| Formula | Symmetry | Method | Result |
|---|---|---|---|
| ZrBr2 | Pmn21 | r2SCAN+rVV10 | volume 25.9 Å³/atom |
| Rb2SnAs2 | Ibam | r2SCAN+rVV10 | calculated Kane energy of the transition across the least direct gap 0.00 eV |
| RuGa2 | I4/mmm | r2SCAN+rVV10 | lowest plasma frequency of any direction 1.58 eV; highest plasma frequency of any direction 1.85 eV; root-mean-square Fermi velocity 3.77 10⁵ m/s; resistivity times mean free path 80.6 10⁻¹⁶ Ω m²; resistivity times mean free path, along the best axis 68.5 10⁻¹⁶ Ω m²; resistivity times mean free path, along the worst axis 88.3 10⁻¹⁶ Ω m² |
| tin triphosphide | R-3m | DFT (r2SCAN) | net magnetic moment 0.00 μB/atom |
| BaTb2MgO5 | Immm | PBEsol, quasi-harmonic to first order | mean linear thermal expansion at 300 K by PBEsol 13.2 10⁻⁶/K; mean linear thermal expansion from 300 to 1000 K by PBEsol 14.5 10⁻⁶/K; mean Grüneisen parameter at 300 K by PBEsol 2.11; thermal pressure coefficient at 300 K by PBEsol 5.27 MPa/K |
| chalcopyrite cadmium germanium diarsenide | - | r2SCAN+D4 | volume 25.0 Å³/atom |
| KCd4P3 | R-3m | DFT (r2SCAN) | net magnetic moment 0.00 μB/atom |
| KLa2Ta3O11 | P321 | DFT (r2SCAN) | net magnetic moment 0.00 μB/atom |
| elpasolite-type K2NaGaF6 | - | hybrid DFT (HSE06) | calculated least direct gap 8.83 eV |
| Sr3Al2Ge2 | Immm | DFT (r2SCAN) | formation energy -0.60 eV/atom |
| Li3Pd | Fm-3m | DFT (r2SCAN) | phonon-limited resistivity at 300 K along the best direction in r2SCAN 10.77 μΩ cm |
| TmTl3 | Pm-3m | DFT (PBEsol) | mean linear thermal expansion at 300 K in the full quasi-harmonic approximation by PBEsol 25.5 10⁻⁶/K; adiabatic warming under pressure at 300 K by PBEsol 11.5 K/GPa |
| oxovanadium(V) phosphate | P4/n | r2SCAN, of the electrons alone, at long wavelengths | refractive index 2.063; birefringence 0.283 |
| La2MgGeO6 | Fm-3m | DFT (r2SCAN) | density 6.76 g/cm³; energy above competing phases 29 meV/atom; cohesive energy 6.14 eV/atom |
| Tl2ZnF4 | I4/mmm | hybrid DFT (HSE06) | electronic permittivity 3.11; lowest optical vibration at Γ 27 cm⁻¹; highest vibration at Γ, with the longitudinal shift 413 cm⁻¹ |
| Sr2Au3Ge5 | Ibam | PBEsol, quasi-harmonic to first order | mean linear thermal expansion at 300 K by PBEsol 16.4 10⁻⁶/K; mean linear thermal expansion from 300 to 1000 K by PBEsol 16.9 10⁻⁶/K; mean Grüneisen parameter at 300 K by PBEsol 1.92; thermal pressure coefficient at 300 K by PBEsol 3.68 MPa/K |